Computed values

Calculations on ordered Ge0.25Si0.75 in P3m1, #156 (under biaxial strain of -2.4% in the (0001) plane) with GGA-PBE yield a computed band gap of 0.32 eV.
With rev-vdW-DF2, we obtain for PbSn5O6 in P4mm (+3% biaxial strain in the (001) plane, other dimensions held) a computed band gap of 0.79 eV.
Measurements on unstrained Bi2Te3 (R-3m) find a band gap of 0.13 eV (298 K). Calculations on Bi2Te3 in R-3m (+1% biaxial strain in the (0001) plane) with PBE+D3(BJ) yield a computed band gap of 0.20 eV.
With HSE06, we obtain for Li3AuO in Pm-3m a computed band gap of 1.01 eV.
Calculations on Ag3Cu3Sn2 in Pm (+2% uniaxial strain along [100]) with GGA-PBE yield a computed band gap of 0.00 eV.
With HSE06, we obtain for Ti3InN in Pm-3m a computed band gap of 0.00 eV.
With GGA-PBE, we obtain for Fe6PtCo in P4/mmm, #123 (under biaxial strain of +1.5% in the (110) plane) a computed band gap of 0.00 eV.
With HSE06@PBE, we obtain for ordered Ga0.5Al0.5N in Pmn2_1, #31 (under biaxial strain of +0.8% in the (001) plane) a computed band gap of 3.96 eV.
With PBE+D3(BJ), we obtain for TiSn3S5Se3 in P3m1, #156 (under uniaxial strain of +2.4% in the [1-100] direction, other dimensions fixed) (remark: doubtful: the cells may differ in a second way, such as a distortion that only some of them made, so their differences needn't come from the stated change) a computed band gap of 0.37 eV.
Calculations on GeSb2Se2Te2 in Imm2, #44 with optB88-vdW yield a computed band gap of 0.00 eV.
In the lab, SiC (8H, P63mc) shows a band gap of 2.86 eV (indirect, exciton gap). Calculations on SiC in P3m1, #156 with HSE06@PBE yield a computed band gap of 2.66 eV.
With GGA-PBE, we obtain for MoSi2-type Cr2Al (+1% axial strain in the [110] direction) a computed band gap of 0.00 eV.
Calculations on TiSnO4 in Pnc2, #30 (-2.4% axial strain in the [010] direction) with HSE03 yield a computed band gap of 4.13 eV.
Calculations on MnSO4 in Cmcm (spins ferromagnetic) with HSEsol yield a computed band gap of 4.87 eV.
With r²SCAN, we obtain for Ba3Ca2Bi3 in P-4m2 a computed band gap of 0.00 eV.
Calculations on MnP-type FeP in Pnma (-1% biaxial strain in the (010) plane) with GGA-PBE yield a computed band gap of 0.00 eV.
Calculations on Ca2BiNbO6 in Amm2, #38 (with the lattice vectors of Pb2BiNbO6) with HSE06@PBE yield a computed band gap of 2.55 eV.
Calculations on ordered Ta0.375Nb0.625 in Pmmm, #47 (with the lattice vectors of Ta3Mo5) with GGA-PBEsol yield a computed band gap of 0.00 eV.
With revTPSS, we obtain for BaSrNBr in R3m, #160 a computed band gap of 1.56 eV.
With GGA-PBE, we obtain for BGaAlP3 in Imm2, #44 a computed band gap of 0.79 eV.
Calculations on AlIn2GaN4 in Cm, #8 (shear strain of +1.5% between the [010] and [100] directions) with PBE0@PBE yield a computed band gap of 2.32 eV.
With rev-vdW-DF2, we obtain for CdAsTe3 in C2/m, #12 (under biaxial strain of -3% in the (001) plane) a computed band gap of 0.00 eV.
Calculations on LiNiSSe in P3m1 with GGA-PBEsol yield a computed band gap of 0.00 eV.
With LAK, we obtain for Yb3SnO in Pm-3m (remark: 4f levels left out) a computed band gap of 0.00 eV.